Calculated properties

* methylated amorphous SiO2 (a model of SiOCH), with 2.8 Si-CH3 and 1.4 OH per nm², reaction O-H* + Ru(tmm)(CO)3 → O-Ru(CO)3(tmm·H)* (Ru(tmm)(CO)3 = tricarbonyl(trimethylenemethane)ruthenium) at a full inhibitor layer of bis(dimethylamino)dimethylsilane (bound by SiMe2(NMe2)2 + H* → SiC4H12N* + C2H7N; 0.7 per nm²), 1.45 nm² cell, gas at 10 Pa: transition-state theory on optB88-vdW//r2SCAN+rVV10 (remark: not checked against measurements; one patch of a glass that a learned potential made; the slab may have a lower form; with estimated vibrations) base-10 logarithm of the unimolecular rate constant from the adsorbed state in s⁻¹ at 250 °C -3.9